[r²SCAN+rVV10] Cu2HgSnTe2Se2 (100) surface (C2, monoclinic), half a layer of Cu termination above TeSe: surface energy per unit area = 0.40 J/m²
[r²SCAN] L10 FeNi (100) surface (P4/mmm, tetragonal), half a layer of Ni termination above Fe: surface energy per unit area = 2.67 J/m²
[r²SCAN+rVV10] SbTeSe (C2/m), (20-1) surface, ending in SbTeSe over SbTeSe: surface energy per unit area = 0.22 J/m²
[r²SCAN] MnFe4SiB2 (001) surface (I4/mcm, tetragonal), half a layer of Si termination above 2 Fe: surface energy per unit area = 2.45 J/m²
[r²SCAN] TbNiGa (101) surface (Pnma, orthorhombic), Tb termination above TbNi: surface energy per unit area = 1.15 J/m²
[r²SCAN] Ba2Zr6O13 (C2/m), (010) surface, ending in Ba2Zr6O13 over Ba2Zr6O13: surface energy per unit area = 1.04 J/m²
[r²SCAN+U] AgNi(CO3)2 (11-1) surface (C2/c, monoclinic), 2 O termination above C: surface energy per unit area = 0.38 J/m²
[r²SCAN] Al4TiO8 (20-1) surface (C2/m, monoclinic), O termination above Al: surface energy per unit area = 1.06 J/m²